When an O atom (bonded to 3 In at 2.05 to 2.12 Å) in non-crystalline InGaZnO4 (melt-quench model no. 1, without defects) is calculated with HSE06 on r2SCAN geometries (remark: such values missed their lab check; a learned potential made the glass), the quadrupole coupling C_Q of ¹⁷O is 5.13 MHz. When the reaction O-H* + Si(nPr)(OMe)3 → O-Si(nPr)(OMe)2* + MeOH (first ligand exchange) on α-cristobalite SiO2(101) with 4.9 single silanols per nm² (1.63 nm² cell) is calculated with transition-state theory on ωB97M-V//r2SCAN+rVV10 (remark: r2SCAN+rVV10 missed its lab check on barriers; a higher saddle may lie on the way), the log10 of the rate constant of crossing the barrier in s⁻¹ (from the adsorbed state, 100 °C) is -0.8, the log10 of the rate constant of crossing the barrier in s⁻¹ (from the adsorbed state, 200 °C) is 1.9, the log10 of the rate constant of crossing the barrier in s⁻¹ (from the adsorbed state, 300 °C) is 3.7 and the log10 of the rate constant of crossing the barrier in s⁻¹ (from the adsorbed state, 400 °C) is 4.9. When Au on Si's site in 3C-SiC in F-43m (neutral, 3 unpaired electrons, 1e20 defects/cm³) is calculated with r2SCAN + T-matrix and Boltzmann transport (remark: this method missed its lab check; leaves out scattering by the defect's spin or reorientation), the lattice thermal conductivity at 200 K is 206 W/(m K), the lattice thermal conductivity at 400 K is 148 W/(m K) and the lattice thermal conductivity at 600 K is 113 W/(m K). We ran r2SCAN+rVV10 on the reaction P (adatom) + Si (top layer) → P (top layer) + Si (adatom) (incorporation of an adatom) on clean Si(001)-2×1, strained by +1.5% in its plane (2.44 nm² cell) (remark: not checked against measurements) and found that its incorporation energy (negative if favourable) is -0.34 eV. When an O atom (bonded to 1 Ga and 2 Zn; 3.53 Å from the defect) at interstitial H (charge -1; as H on metal; nearest metals Zn at 1.6 Å, Zn at 1.8 Å, Zn at 2.6 Å, Ga at 2.9 Å and Zn at 3.2 Å) in amorphous Ga-Zn-O with Ga:Zn = 1:5 is calculated with r²SCAN (remark: such values missed their lab check; a learned potential made the glass; usually not the lowest form at this charge), the quadrupole coupling C_Q of ¹⁷O is 4.88 MHz and the field-gradient asymmetry η is 0.73. When an Al atom (bonded to O and 2 C, and to Ni of the surface) of intact adsorbed AlMe2(OiPr) on pristine NiAl (110) facet (coverage 1.08 × 10¹⁴ cm⁻²) is calculated with PBEsol ΔSCF on r2SCAN+rVV10 geometries (remark: its lab check passed, but had no case like this), the core-level Al 2p3/2 binding-energy shift (relative to the substrate's own line) is -0.02 eV. When the Au-F pair (Au_Si–F_i) in diamond cubic silicon in Fd-3m (spin magnetic moments of 0 and 1 μB in charge states +2 and +1, respectively) is calculated with HSE06 (remark: it has rearranged away from the named sites; from an extrapolated curve; such barriers missed their lab check, and real ones can be far lower), the classical capture barrier from the configuration-coordinate curves (electron capture at charge +2) is 2.34 eV. When the Ni + Os system (two neutral atoms in free space) (lowest-lying state found, measured from the free-atom dissociation limit) is calculated with scalar-relativistic PBE0 (remark: not checked against measurements), the interaction energy (0.35 Å apart) is 7543.2 eV, the interaction energy (0.4 Å apart) is 5087.3 eV, the interaction energy (0.45 Å apart) is 3554.7 eV, the interaction energy (0.5 Å apart) is 2551.0 eV, the interaction energy (0.6 Å apart) is 1358.8 eV and the interaction energy (0.7 Å apart) is 732.3 eV. We ran rev-vdW-DF2 on Ge in place of one Rh atom in the top plane of the Rh(110) surface (remark: this method missed its lab check on pure metals) and found that its substitution energy (Ge taken from solid Ge, Rh returned to solid Rh) is -2.10 eV and its segregation energy (from the like site 5.2 Å deep, negative if this site is favored) is -1.38 eV. When a Zn atom (neighbours O at 1.92, 1.94 and 1.96 Å; H at 1.63 Å; nearest metal Zn at 2.85 Å; 1.63 Å from the defect) at interstitial H (charge 0; as H on metal; nearest metals Zn at 1.6 Å, Zn at 1.7 Å, Zn at 2.8 Å, In at 2.9 Å and Zn at 3.4 Å) in amorphous In-Zn oxide (In:Zn = 1:3) is calculated with r²SCAN (remark: a learned potential made the glass; the structure isn't a minimum in HSE06; the isotropic part lacks core polarization; this form is never the stable one in HSE06), the isotropic ⁶⁷Zn hyperfine coupling is -64.0 MHz, the principal ⁶⁷Zn hyperfine value (smallest in size) is -51.0 MHz, the principal ⁶⁷Zn hyperfine value (middle in size) is -53.0 MHz and the principal ⁶⁷Zn hyperfine value (largest in size) is -86.0 MHz. When the reaction O-H* + HfI4 → O-HfI3* + HI at a full inhibitor layer of aniline (bound by aniline + OH* → C6H6N* + H2O; 4.2 per nm²) on a-HfO2 (6.7 OH/nm²) (lateral cell area: 1.19 nm²) is calculated with r2SCAN+rVV10 (remark: one patch of a glass that a learned potential made), the reacting H-I distance at the transition state is 1.72 Å, the reacting Hf-O distance at the transition state (shorter of two) is 2.11 Å, the reacting Hf-O distance at the transition state (longer of two) is 2.17 Å, the reacting O-H distance at the transition state is 1.55 Å and the reacting Hf-I distance at the transition state is 2.96 Å. When Sn-doped wurtzite ZnO with Sn on 4.17% of cation sites and charge-compensating vacancies on 4.17% of cation sites (fully relaxed, single Zn44Sn2O48 SQS, single domain) is calculated with r2SCAN+rVV10, the clamped-ion piezoelectric constant e33 is -0.56 C/m², the internal-strain part of the piezoelectric constant e33 is 2.35 C/m² and the clamped-ion elastic constant C33 is 295 GPa. When nitrogen in place of oxygen plus added hydrogen close to where amorphous Al2O3 meets the (001) surface of bixbyite-phase In2O3 (0.1 Å past interface 1 into the bixbyite In2O3) is calculated with HSE06 (remark: one site in one model; the passivant doesn't stay bonded at the defect; includes a wider rearrangement of the stack; this method missed its lab check), the transition level above valence band of bixbyite In2O3 (+4/0) is 1.16 eV. We ran transition-state theory on r2SCAN+rVV10 on methoxo(methyl)bis(methylcyclopentadienyl)hafnium adsorbed on a full inhibitor layer of pyridine (bound by pyridine → C5H4N* + ½ H2; 4.7 per nm²), less one molecule per cell, on clean (110) surface of tungsten (supercell area 1.48 nm², p_gas = 10 Pa) (remark: not checked against measurements; the reference layer relaxed to a lower form; with estimated vibrations) and found that its log10 of the equilibrium fractional coverage by the intact molecule, ignoring reactions (250 °C) is -5.9. When the reaction Hf(NMe2)4 → C8H23HfN4* + H* (by C-H scission; Hf(NMe2)4 = tetrakis(dimethylamido)hafnium) at a full inhibitor layer of 3-hexyne (bound by hexyne → C6H9* + H*; 2.6 per nm²) on clean (001) surface of C54-type TiSi2 (supercell area 1.57 nm², p_gas = 10 Pa) is calculated with transition-state theory on r2SCAN+rVV10 (remark: not checked against measurements; a product has no bond to the surface, and might desorb; the slab has a lower form; with estimated vibrations), the log10 of the reverse rate constant in s⁻¹ (250 °C) is 7.3. When a substitutional La impurity at the Hf site in HfZrO4 (HZO) in Pc (defect with net charge -1 in the polar orthorhombic polymorph, (001) planes occupied alternately by hafnium and zirconium) is calculated with r²SCAN, the Bader charge of O (one atom 2.2 Å from the defect's centre) is -1.31 e, the Bader charge of O (one atom 2.3 Å from the defect's centre) is -1.33 e, the Bader charge of O (mean over 4 atoms 2.4 Å from the defect's centre) is -1.33 e, the Bader charge of O (one atom 2.5 Å from the defect's centre) is -1.33 e, the Bader charge of O (one atom 3.0 Å from the defect's centre) is -1.34 e and the Bader charge of O (one atom 3.5 Å from the defect's centre) is -1.32 e. We ran rev-vdW-DF2 on η2-CuAl and found that its formation energy is -0.2 eV/atom. As measured, it has a formation enthalpy of -0.212 eV/atom (298 K). When an interstitial Ta atom in trigonal tellurium in P3121 (Δμi = 0 for all elements, relative to the elemental phases) is calculated with rev-vdW-DF2 with HSE06 band edges (remark: an unsure finite-size correction; a lower state may be missing; not checked against measurements), the formation energy with Fermi level in mid gap is 1.22 eV and the most stable charge with Fermi level in mid gap is 1 e. When an In atom (neighbours O at 2.06, 2.08, 2.14, 2.19 and 2.20 Å; nearest metal In at 3.19 Å; 2.48 Å from the defect) at interstitial H (charge 0; as H on metal; nearest metals Zn at 1.7 Å, In at 2.1 Å, In at 2.5 Å, Zn at 2.9 Å and Zn at 3.0 Å) in amorphous In-Zn-O with In:Zn = 1:2 is calculated with r²SCAN (remark: a learned potential made the glass; the structure isn't a minimum in HSE06; this method's Ga and In couplings were 30 to 70% too small in two measured radicals; the isotropic part lacks core polarization; this form is never the stable one in HSE06), the isotropic ¹¹⁵In hyperfine coupling is -63.9 MHz, the principal ¹¹⁵In hyperfine value (smallest in size) is -61.7 MHz, the principal ¹¹⁵In hyperfine value (middle in size) is -64.1 MHz and the principal ¹¹⁵In hyperfine value (largest in size) is -66.0 MHz. When Au in Fm-3m (in shear on (111) along [-1-12], other stresses relaxed) is calculated with r²SCAN, the shear modulus (at small strain) is 12.5 GPa. When an interstitial Mo atom in monoclinic arsenic selenide in P21/c is calculated with HSE06 (remark: a lower state may be missing; less sure for a partly filled d or f shell; this method missed its lab check), the transition level above valence band (+3/+2) is 0.66 eV, the transition level below conduction band (+3/+2) is 1.40 eV, the transition level above valence band (+2/0) is 0.86 eV and the transition level below conduction band (+2/0) is 1.20 eV. When the ligand transfer F* + Si(CH3)4 → CH3* + SiF(CH3)3, which hands CH3 to a top Al atom (originally bonded to 5 F) on α-AlF3(01-12) at its fivefold-coordinated site (lateral cell area of 1.92 nm²) is calculated with r2SCAN+rVV10, the Bader charge of the reacting F atom at the transition state is -0.90 e, the Bader charge of the reacting Si atom at the transition state is 2.89 e and the Bader charge of the reacting C atom at the transition state is -0.61 e. When a free-standing (110) slab of tetragonal (P42/nmc) ZrO2 with 7 cation layers (indices in the a, b, c = 3.6, 3.6, 5.2 Å setting, adsorbate-free) is calculated with r2SCAN on r2SCAN+rVV10 geometries (remark: not checked against measurements), the energy of the crystal that it was cut from relative to the bulk monoclinic (P21/c) phase is 79.8 meV per cation. When the gas-phase reaction CoCp(chd) + NH3 → Co(NH2)(chd) + CpH (chd: 1,3-cyclohexadiene) is calculated with r2SCAN-D4//PBE0-D3(BJ) (remark: not checked against measurements; the saddle lies below the separated products; the products need a change of spin; the barrier from the reactants' complex may be much higher), the activation enthalpy at 298 K (one step, from separated reactants) is 176.1 kJ/mol. We ran PBEsol on r2SCAN+rVV10 geometries on anatase TiO2:Al,Li (1 Al replacing Ti, 1 interstitial Li, 16-formula-unit cell) (most stable configuration found, fully relaxed cell, C2 symmetry, ideal anatase axes with a ≤ b) (remark: not checked against measurements) and found that its mean Born effective charge of Ti along a is 6.40 e, its mean Born effective charge of Ti along b is 6.40 e, its mean Born effective charge of Ti along c is 5.59 e, its mean Born effective charge of Al along a is 3.63 e, its mean Born effective charge of Al along b is 3.63 e and its mean Born effective charge of Al along c is 3.58 e. We ran transition-state theory on optB88-vdW//r2SCAN+rVV10 on bis(ethylcyclopentadienyl)ruthenium adsorbed on a full inhibitor layer of hexamethyldisilazane (bound by SiMe3(NHSiMe3) → Si2C6H18N* + ½ H2; 1.7 per nm²) on TiN(100) (clean surface) (lateral cell area: 1.78 nm²) (remark: not checked against measurements; its electronic state is in doubt; with estimated vibrations) and found that its Arrhenius activation energy of molecular desorption (250 °C) is 1.13 eV, its log10 of the rate constant of molecular desorption in s⁻¹ (150 °C) is 4.7, its log10 of the rate constant of molecular desorption in s⁻¹ (250 °C) is 7.3 and its log10 of the rate constant of molecular desorption in s⁻¹ (350 °C) is 9.1. We ran ωB97M-V//ωB97X-D3(BJ) on the reactant complex of the gas-phase reaction HfCpCl3 + B(OH)(OSiH3)2 → Hf(OB(OSiH3)2)Cl3 + CpH (singlet; second reactant: a molecular model of boron's hydroxyl; surface modeled: silica) (remark: not checked against measurements) and found that its enthalpy at 298 K relative to the separated reactants is -40.7 kJ/mol. When wurtzite AlN alloyed with Yb at 25% of the cation sites (stress-free, single Al36Yb12N48 special quasirandom structure, lowest-barrier path found without constraints for polarization reversal in 48 formula units) is calculated with r2SCAN+rVV10 (remark: 4f levels left out), the volume per cation site (at the transition state) is 23.94 Å³, the c/a ratio (at the transition state) is 1.573 and the calculated band gap (at the transition state) is 3.5 eV. We ran ωB97X-D3(BJ) on the gas-phase reaction RuCp2 + Si(NH2)4 → Ru(NHSi(NH2)3)Cp + CpH (second reactant: a molecular model of an amino group; surface modeled: silicon nitride) and found that its H-C distance (new bond in the second product) is 1.11 Å and its H-C Mayer bond order (new bond in the second product) is 0.92. When TaPd2 in Immm is calculated with HSE06 (remark: not checked against measurements), the product ρλ of resistivity and mean free path (constant mean free path, along a) is 7.39 ×10⁻¹⁶ Ω m², the product ρλ of resistivity and mean free path (constant mean free path, along b) is 8.22 ×10⁻¹⁶ Ω m², the product ρλ of resistivity and mean free path (constant mean free path, along c) is 18.7 ×10⁻¹⁶ Ω m² and the product ρλ of resistivity and mean free path (constant mean free path, averaged over directions) is 9.66 ×10⁻¹⁶ Ω m². We ran DD-RSH-CAM on a substitutional N impurity at the O site in Pb2ZrTiO6 (PZT 50/50) in R3m (site 9b, coordination shell 1 Zr + 1 Ti + 1 Pb, d_avg = 2.19 Å) (remark: this method missed its lab check) and found that its transition level above valence band (+4/-1) is 1.63 eV and its transition level below conduction band (+4/-1) is 2.75 eV. We ran r²SCAN on an O vacancy decorated with 2 H near the interface of amorphous SiO2 on amorphous InGaZnO4 (model no. 2) (1.8 Å deep in a-SiO2, measured from interface 2) (remark: one site in one model; the passivant doesn't stay bonded at the defect; its depth differs with its charge; not checked against measurements) and found that its passivation reaction energy (negative if exothermic) exchanging atoms with H2 molecules (Fermi level at mid-gap of amorphous InGaZnO4) is -1.67 eV.